Calculated properties

With scalar-relativistic MP2, we obtain for a free pair of neutral argon and selenium atoms (lowest electronic state found, relative to the separated-atom limit) (remark: not checked against measurements) a pair interaction energy at an interatomic distance of 2.6 Å of 0.554 eV, a pair interaction energy at an interatomic distance of 2.8 Å of 0.259 eV, a pair interaction energy at an interatomic distance of 3 Å of 0.108 eV and a pair interaction energy at an interatomic distance of 3.25 Å of 0.023 eV.
Calculations on a free pair of neutral cesium and tungsten atoms (lowest electronic state found, relative to the separated-atom limit) with scalar-relativistic CCSD(T) (remark: not checked against measurements; lacks spin-orbit coupling, which matters here) yield a pair interaction energy at an interatomic distance of 2 Å of 5.504 eV, a pair interaction energy at an interatomic distance of 2.2 Å of 2.033 eV and a pair interaction energy at an interatomic distance of 2.4 Å of 0.417 eV.